Computed values

| crystal | method | valence band offset Ev(NaI) − Ev(BaSe) [eV] | conduction band offset Ec(NaI) − Ec(BaSe) [eV] |
|---|---|---|---|
| B1 NaI(100)/cubic BaSe(100) stack | r2SCAN+rVV10 with HSE06 band edges | -0.455 | 1.35 |